According to r2SCAN+rVV10, a gain peak (mostly the antisymmetric C-H stretch of CH3 bonded to N; the lower in wavenumber of 2 such) in the infrared difference spectrum (after less before, reacting groups only, field normal to the surface, 20 cm-1 line width) of the step O-H* + HfCp(NMe2)3 → O-Hf(C5H5)(NMe2)2* + HNMe2 on hydroxylated α-cristobalite SiO2(101) (single silanols, 4.9 OH/nm²) (simulation cell of 1.6 nm²) (remark: such values missed their lab check in r2SCAN+rVV10; the product may have lower forms) has a harmonic wavenumber of 2992 cm-1.